DFT results

## interstitial hydrogen near the interface between SiO2 and Si(001), 0.6 Å into the amorphous SiO2 from interface 1, bonded to 2 Si at charge +1, bonded to 1 Si at charge -1
r²SCAN results
remark: one site in one model; its depth differs with its charge; the same calculation in HSE06 missed its lab check
ε(+1/-1) − E_VBM, Si: 0.60 eV

## a regular Si-Si bond with added Cl near the interface of Si4O5N2 on Si(001), 1.0 Å into the Si from interface 1
HISS results
remark: one site in one model; a metastable level in HSE06; the defect moves or rebonds away from this site; its rebonding leaves an atom further out short of a bond; the same calculation in HSE06 missed its lab check
ε(+1/0) − E_VBM, Si: 1.22 eV

## O vacancy near the interface of ZrO2/SiO2 on Si(001), 2.8 Å into the amorphous ZrO2 from interface 3, the second interface of SiO2 with ZrO2, at a site bonded to 4 Zr
TASK results
remark: one site in one model; a metastable level in HSE06; the glass itself may hold the carrier; the defect moves or rebonds away from this site; a lower structure may be missing; the same calculation in HSE06 missed its lab check
ε(+2/+1) − E_VBM, Si: 0.86 eV

## silicon vacancy close to the Si(001)/Si3N4 interface, 1.2 Å into the Si from interface 1
HSE06 results
remark: one site in one model; includes a wider rearrangement of the stack; the carrier is trapped on other atoms nearby; this method missed its lab check
ε(-1/-2) − E_VBM, Si: 1.02 eV

## O-vacancy center plus extra Cl in the near-interface region of the Al2O3/Si(001) structure, 0.2 Å into the amorphous Al2O3 from interface 1, the upper (001) face of Si against Al2O3
r²SCAN results
remark: one site in one model; the same calculation in HSE06 missed its lab check
ε(+1/-1) − E_VBM, Si: 0.76 eV

## O vacancy near the interface of HfO2/SiO2 on Si(001) (model 2), 4.6 Å into the amorphous HfO2 from interface 3, the second interface of SiO2 with HfO2, at a site bonded to 3 Hf
TASK results
remark: one site in one model; one charge is only metastable; the glass itself may hold the carrier; a lower structure may be missing; the same calculation in HSE06 missed its lab check
ε(+2/0) − E_VBM, Si: 1.39 eV

## vacant O site near the junction of Si2N2O with the (001) surface of Si, 0.3 Å into the amorphous Si2N2O from interface 1, at a site bonded to 2 Si
HSE06 results
remark: one site in one model; a metastable level; includes a wider rearrangement of the stack; the carrier is trapped on other atoms nearby; this method missed its lab check
ε(+1/0) − E_VBM, Si: 0.02 eV
EC − Et (+1/0, Si): 1.11 eV
thermodynamic charge-state transition energy (+1/0) measured from the valence band top of amorphous Si2N2O: 1.53 eV
depth of the (+1/0) defect level below the conduction band edge of amorphous Si2N2O: 3.48 eV

## H-decorated V_O near the interface of Hf0.5Zr0.5O2/SiO2/Si(001), 0.1 Å into the amorphous SiO2 from interface 2, the first interface of SiO2 with Hf0.5Zr0.5O2
TASK results
remark: one site in one model; a metastable level in HSE06; the passivant doesn't stay bonded at the defect; its depth differs with its charge; the same calculation in HSE06 missed its lab check
ε(+3/+2) − E_VBM, Si: 0.25 eV